With r²SCAN+U, we obtain for Ba₆Fe₄Ga₂Si₃O₂₁ (space group P2) a bulk modulus of 87 GPa.

With r²SCAN+rVV10, we obtain for Al4SnSb2Te (space group I-4) a volume of 29.6 Å³/atom.

Calculations on the Cs₆AuCd (001) surface (space group Amm2) with r²SCAN+rVV10 yield a surface energy of 0.10 J/m2.

With DD-r²SCANH with spin-orbit coupling, we obtain for Hf₂TiO₆ (space group Pbcn) a computed band gap of 5.67 eV.

With r2SCAN meta-GGA, we obtain for the GaSI₇ (111) surface (space group Pc) a surface energy of 0.06 J/m2.

Calculations on the CdIn₄Al₂As₄Se₄ (110) surface (space group I4̄m2) with r²SCAN+rVV10 yield a surface energy of 0.73 J/m2.

Calculations on rock-salt ZrC (space group Fm-3m) (spin-orbit: if heavy) with r2SCAN meta-GGA yield a resistivity at 300 K of a square wire 8 nm wide in r2SCAN, with any correction for spin-orbit coupling of 46.4 μΩ cm.

With Meep, on r²SCAN, we obtain for Sc₂HfC₂O (space group P3̄m1) a wire-grid extinction ratio at 248 nm of 38.9 dB and a wire-grid transmittance at 248 nm of 43 %.

Calculations on Os15PtSi16 (space group R3) with r2SCAN meta-GGA yield a density of 13.41 g/cm³, an energy above competing phases of 45 meV/atom, a cohesive energy of 6.67 eV/atom and a states at Fermi level of 0.14 per eV per atom.

Calculations on KSnBi (space group P6₃mc) with r2SCAN meta-GGA yield a volume of 38.7 Å³/atom.

Calculations on rock-salt nickel monoxide with r²SCAN+U, with HSE06's ε∞ yield a static dielectric constant of 11.8. As measured, it has a static permittivity of 12 (298 K, above 100 kHz).

Calculations on FeNiBe2 (space group P4/mmm) with r2SCAN meta-GGA yield a volume of 9.1 Å³/atom.